Calculated properties

Formula; Case; Functional; Remark; Energy barrier with respect to the adsorbed state [eV]
bare (111) face of copper; "reaction Ru(tmm)(CO)3 → C7H5O3Ru* + H* (by C-H scission; Ru(tmm)(CO)3 = tricarbonyl(trimethylenemethane)ruthenium), 0.88 nm² cell"; r²SCAN+rVV10; "this method missed its lab check on barriers; a lower, reacted state exists"; 0.69